Computed values

Crystal; Space group; Method; Result
FeBr₃ (iron(III) bromide); R3̄; r2SCAN+rVV10; "gain of a spin spiral over the lowest collinear order 0.5 meV per magnetic atom; period of the spin spiral 17 Å; angle from collinear of the spiral's nearest spins that turn 55 °; twist of the spin spiral 207 ° per nm"
cobalt chromite spinel; -; r2SCAN+U+rVV10; "gain of a spin spiral over the lowest collinear order 0.0 meV per magnetic atom; twist of the spin spiral 0 ° per nm; angle from collinear of the spiral's nearest spins that turn 0.00 °; share of a twist's cost that competing couplings take away 40 %"